Formula  Case  Theory  Remark  Energy to segregate from a substitutional site in bulk NiAl to the Ta fracture surface (negative if bound) [eV]
Mn substituted at Ni sites of the NiAl/bcc Ta (110)/(110) coincidence interface  1 solute per 0.70 nm², 2:3 surface unit cell match, twist angle 0°, Ta strain 0.1% and 0.1%  r2SCAN meta-GGA  not checked against measurements; an idealized interface, with no sites tried inside the Ta; the conductor would break within itself first  -0.04